Q: What does r2SCAN+rVV10 give for a short-circuited RuO$_{2}$(100)/Hf$_{0.5}$Zr$_{0.5}$O$_{2}$(001)/RuO$_{2}$(100) capacitor with a polar Pca2_1 film and O-terminated electrodes (8 cation planes thick, ordered alloy, rutile RuO2 strained to fit the film, abrupt single-domain model, polarization counted from cubic fluorite, with 1 O removed for each outermost cation at its top interface, polarized away from the top interface, planes counted from the interface that the polarization points away from) (remark: not checked against measurements; an electrode reconstructed)?
A: The mean Bader charge per cation in cation plane 7 is 2.66 e and the mean Bader charge per cation in cation plane 8 is 2.61 e.

Task: estimate the r2SCAN+rVV10 result for a shorted capacitor of tetragonal (P4mm) PbTiO3 (001) on SrO-ended SrRuO3(001) and under SrO-ended SrVO3(001) (17 cation planes thick, ending in TiO2, cubic perovskite SrRuO3 and cubic perovskite SrVO3 strained to fit the film, abrupt single-domain model, polarized away from the top interface, reached by spontaneous reversal from the opposite polarity, planes counted from the interface that the polarization points away from) (remark: not checked against measurements).
Answer: mean Bader charge per cation in cation plane 7 2.31 e, mean Bader charge per cation in cation plane 8 1.44 e, mean Bader charge per cation in cation plane 9 2.31 e, mean Bader charge per cation in cation plane 10 1.44 e, mean Bader charge per cation in cation plane 11 2.31 e and mean Bader charge per cation in cation plane 12 1.44 e

Task: estimate the r2SCAN+rVV10 result for a wurtzite AlN(0001) capacitor with short-circuited Al(111) electrodes (8 cation planes thick, fcc Al strained to fit the film, abrupt single-domain model, polarized from bottom to top, with one N vacancy in the layer of cation plane 3 from the bottom, one per 58 Å², neutral cell, planes counted from the interface that the polarization points away from) (remark: not checked against measurements; an electrode reconstructed).
Answer: mean Bader charge per cation in cation plane 7 2.40 e and mean Bader charge per cation in cation plane 8 2.10 e

Task: estimate the r2SCAN+rVV10 result for a shorted capacitor of wurtzite Al0.67Sc0.33N (0001) on Pt(111) and under Hf-ended HfN(111) (8 cation planes thick, ordered alloy with zigzag chains of the rarer cation, fcc Pt and rock-salt HfN strained to fit the film, abrupt single-domain model, polarized away from the top interface, planes counted from the interface that the polarization points away from) (remark: not checked against measurements).
Answer: mean Bader charge per cation in cation plane 7 2.23 e and mean Bader charge per cation in cation plane 8 2.18 e

Task: estimate the r2SCAN+rVV10 result for a wurtzite AlN(0001) capacitor with short-circuited W(110) electrodes (8 cation planes thick, bcc W strained to fit the film, abrupt single-domain model, polarized from bottom to top, with one N vacancy in the layer of cation plane 2 from the bottom, one per 42 Å², neutral cell, planes counted from the interface that the polarization points away from) (remark: not checked against measurements).
Answer: mean Bader charge per cation in cation plane 7 2.39 e and mean Bader charge per cation in cation plane 8 2.19 e

Task: estimate the r2SCAN+rVV10 result for the TaC/Ga$_{0.67}$Sc$_{0.33}$N/TaC stack in short circuit ((0001)-oriented wurtzite film, C-terminated (111) electrodes) (8 cation planes thick, ordered alloy with zigzag chains of the rarer cation, rock-salt TaC strained to fit the film, abrupt single-domain model, planes counted from the interface that the polarization points away from) (remark: not checked against measurements).
Answer: mean Bader charge per cation in cation plane 7 1.69 e and mean Bader charge per cation in cation plane 8 1.66 e

Task: estimate the r2SCAN+rVV10 result for a shorted capacitor of wurtzite Al0.86B0.14N (0001) between W-ended WN(0001) electrodes (8 cation planes thick, ordered alloy with zigzag chains of the rarer cation, NiAs-type WN strained to fit the film, single domain, planes counted from the interface that the polarization points away from) (remark: not checked against measurements; the electrode is strained by up to 5.5%; an interface reacted).
Answer: mean Bader charge per cation in cation plane 7 2.36 e and mean Bader charge per cation in cation plane 8 2.11 e

Task: estimate the r2SCAN+rVV10 result for a wurtzite Zn$_{0.67}$Mg$_{0.33}$O(0001) capacitor with short-circuited Rh(111) electrodes (8 cation planes thick, ordered alloy with zigzag chains of the rarer cation, fcc Rh strained to fit the film, abrupt single-domain model, planes counted from the interface that the polarization points away from) (remark: not checked against measurements).
Answer: mean Bader charge per cation in cation plane 7 1.40 e and mean Bader charge per cation in cation plane 8 1.27 e

Q: What does r2SCAN+rVV10 give for a short-circuited HfN(111)/ZrO$_{2}$(001)/HfN(111) capacitor with a polar Pca2_1 film and N-terminated electrodes (8 cation planes thick, rock-salt HfN strained to fit the film, abrupt single-domain model, polarization counted from cubic fluorite, planes counted from the interface that the polarization points away from) (remark: not checked against measurements; an electrode reconstructed)?
A: The mean Bader charge per cation in cation plane 7 is 2.66 e and the mean Bader charge per cation in cation plane 8 is 2.55 e.

Q: What does r2SCAN+rVV10 give for an MFM capacitor at V = 0 (film: Pca21 Hf$_{0.5}$Zr$_{0.5}$O$_{2}$ (001), both electrodes: Mo (110)) (8 cation planes thick, ordered alloy, bcc Mo strained to fit the film, abrupt single-domain model, polarization counted from cubic fluorite, with Mg in place of all the outermost cations and 1 O removed for each outermost cation at its top interface, polarized toward the top interface, planes counted from the interface that the polarization points away from) (remark: not checked against measurements; the film became distorted at an interface)?
A: The mean Bader charge per cation in cation plane 7 is 2.65 e and the mean Bader charge per cation in cation plane 8 is 1.69 e.